Calculated properties

r2SCAN on r2SCAN+rVV10 geometries run on TiSi2(001) (Strukturbericht C54, clean surface), surface Si atom (bonded to H, 2 Si and 4 Ti; level with the adsorbate-free surface's top heavy atom) beside reacted GeH4 (split into GeH3 (on Si and Ti) and H (on Si and Ti)), at a coverage of 0.64/nm² (remark: the thin slab distorts; the surface is metastable, as it has a lower form; other products may be lower) finished: initial-state Bader charge of Si (no core hole) = -0.05 e, q_Bader(Si) with the core hole (hole charge included) = -0.72 e
r2SCAN+rVV10 run on a single Ru adatom on bare θ-TaN(0001), ending in Ta, unreacted with the surface (remark: this method missed its lab check; the program warned about an electronic state; the slab's magnetism may be an artefact) finished: single-atom adsorption strength relative to the gas-phase atom (higher = more strongly bound) = 6.98 eV
PBEsol on r2SCAN+rVV10 geometries run on layered perovskite Sr3Ti2O7 (Ruddlesden-Popper) with 2 La in place of Sr and 2 Al in place of Ti for every 2 formula units, lowest arrangement found, stress-free, space group Cmcm, the ideal Ruddlesden-Popper cell's axes a ≤ b (remark: this method missed its lab check) finished: ε_∞,aa = 4.88, b-axis optical permittivity = 4.88, ε_∞ along c = 4.68
ωB97M-V//r2SCAN+rVV10 run on a-SiO2 with an OH site density of 4.1 sites/nm², reaction [C11H19O2]* + Hf(NMe2)4 → NMe2* + [C11H19O2]Hf(NMe2)3 (Hf(NMe2)4 = tetrakis(dimethylamido)hafnium) at a full inhibitor layer of 2,2,6,6-tetramethyl-3,5-heptanedione (enol) (bound by Hthd + OH* → C11H19O2* + H2O; 1.4 per nm²), surface cell area 1.45 nm² (remark: not checked against measurements; one patch of a glass that a learned potential made; the reference layer relaxed to a lower form; the slab has a lower form) finished: ΔE_rxn (separated reactants → adsorbed products) = -1.42 eV, net reaction energy with reactants and products at infinite separation = -0.71 eV
r2SCAN+rVV10 run on a free-standing (111) film of 8 cation layers cut from polar orthorhombic (Pca21) HfO2, polar axis c, with 4 H2O taken up on each face and 1 × (H⁺ taken off on the positive face and H⁺ added on the negative face) per 45 Å² cell (remark: not checked against measurements) finished: vertical distance from cation layer 7 to cation layer 8, counted from the surface with positive bound charge = 2.930 Å
r2SCAN with semicore states run on a-InGaZnO (In:Ga:Zn = 2:3:1), O atom (bonded to 1 In, 1 Ga and 1 Zn at 1.79 to 2.12 Å), pristine structure from quench run 1 (remark: such values missed their lab check; a learned potential made the glass) finished: NQCC C_Q for ¹⁷O = -5.32 MHz
transition-state theory on r2SCAN+rVV10 run on amorphous hydrogenated silicon nitride (SiN:H) with 20 atomic percent hydrogen (simulation cell Si44N62H26), reaction Si-N + H2 → Si-H + H-N of one molecule with one Si-N bond, attack on Si bonded to 4 N, cleaving one typical 1.8 Å bond to N that links 3 Si, at 113° and 140° to that bond (remark: not checked against measurements; the glass is a bond-switching model; may be several orders of magnitude too high; no tunnelling or back reaction) finished: log10 of the rate constant in s⁻¹ from the pre-reaction complex at 25 °C = -28.9, log10(r/s⁻¹) for the per-bond rate r at 25 °C and an equilibrium gas pressure of 1 bar = -36.6
r²SCAN run on GaP (P63mc), prismatic stacking fault on (11-20), with a shift of 1/2[1-101] (remark: not checked against measurements) finished: fault energy per unit area = 546 mJ/m²